Cl on the O site of o-Hf0.5Zr0.5O2 sandwiched between TiN(111) electrodes having 5.6 more O per nm², 1.5 Å from the outermost atomic plane of the electrode at interface 1, coordinated by 2 Hf and 3 Ti, 6.3×10¹³ cm⁻² by PBEsol (remark: one site in one model; the oxide holds a little charge at the Fermi level; only its sign was checked against measurements) -> change in electron barrier height, ΔΦB,n (positive = higher EWF) -0.04 eV